Computed values

monoclinic Nb<sub>2</sub>Tl<sub>5</sub>S<sub>4</sub>Br<sub>9</sub> in C2/m, monoclinic, Pb<sub>Tl</sub> defect (6-fold site), 1 in 10 | MACE-MPA-0 (machine-learned potential) | substitution energy E<sub>sub</sub> 0.19 eV